Simulation summary

Task: estimate the ωB97M-V/SMD//B3LYP-D4 with 12 explicit outer waters result for aqueous [SnF2(H2O)4]²⁺ (octahedral, singlet).
Answer: total outer-water charge (IAO) 0.92 e

Q: What does ωB97M-V/SMD//B3LYP-D4 with 12 explicit outer waters give for aqueous-phase [Au(C2H3N3)(H2O)3]3+ (square planar, singlet, ligand bound by 1 ring N, protonated at ring N; ligand, in any protonation state: 1,2,4-triazole)?
A: The total outer-water charge (IAO) is 0.91 e.

Q: What does ωB97M-V/SMD//B3LYP-D4 with 12 explicit outer waters give for aqueous [B(H3SiO4)(OH)3]⁻ (tetrahedral, singlet, ligand bound by 1 O, protonated at O ×3; ligand, in any protonation state: silicate)?
A: The total outer-water charge (IAO) is -0.14 e.

Q: What does ωB97M-V/SMD//B3LYP-D4 with 12 explicit outer waters give for [ZrCl6]²⁻(aq) (octahedral structure, 2S + 1 = 1)?
A: The total outer-water charge (IAO) is -0.22 e.

Task: estimate the ωB97M-V/SMD//B3LYP-D4 with 12 explicit outer waters result for the [Cu(NO3)(H2O)5]⁺ cation in water (octahedral, doublet, ligand bound by 1 O; ligand, in any protonation state: nitrate).
Answer: total outer-water charge (IAO) 0.40 e

Task: estimate the ωB97M-V/SMD//B3LYP-D4 with 12 explicit outer waters result for aqueous [Au(C3H4N2)(OH)] (linear, singlet, ligand bound by 1 ring N, protonated at ring N; ligand, in any protonation state: pyrazole).
Answer: total outer-water charge (IAO) -0.08 e

Task: estimate the ωB97M-V/SMD//B3LYP-D4 with 12 explicit outer waters result for the [Pd(C2H7NO)(H2O)2]²⁺ complex in water (square planar, singlet, ligand bound by 1 alcohol OH and 1 amine N, protonated at coordinated alcohol O; ligand, in any protonation state: ethanolamine).
Answer: total outer-water charge (IAO) 0.49 e

Task: estimate the ωB97M-V/SMD//B3LYP-D4 with 12 explicit outer waters result for aqueous [Cu(C2H4N4)(H2O)5]²⁺ (octahedral, doublet, ligand bound by 1 ring N, protonated at ring N; ligand, in any protonation state: 3-amino-1,2,4-triazole).
Answer: total outer-water charge (IAO) 0.59 e

Q: What does ωB97M-V/SMD//B3LYP-D4 with 12 explicit outer waters give for the [Ru(NH3)4(H2O)2]²⁺ complex in water (octahedral structure, 2S + 1 = 1)?
A: The total outer-water charge (IAO) is 0.25 e.

Task: estimate the ωB97M-V/SMD//B3LYP-D4 with 12 explicit outer waters result for the [In(C3H3O4)(H2O)5]²⁺ complex in water (octahedral, singlet, ligand bound by 1 carboxyl O, protonated at carboxyl O; ligand, in any protonation state: malonate).
Answer: total outer-water charge (IAO) 0.74 e

Q: What does ωB97M-V/SMD//B3LYP-D4 with 12 explicit outer waters give for the neutral complex [Zr(C2F3O2)(OH)3(H2O)2] in water (octahedral, singlet, ligand bound by 1 carboxyl O; ligand, in any protonation state: trifluoroacetate)?
A: The total outer-water charge (IAO) is 0.09 e.

Task: estimate the ωB97M-V/SMD//B3LYP-D4 with 12 explicit outer waters result for [SiF4(OH)(H2O)]⁻(aq) (octahedral structure, 2S + 1 = 1).
Answer: total outer-water charge (IAO) -0.05 e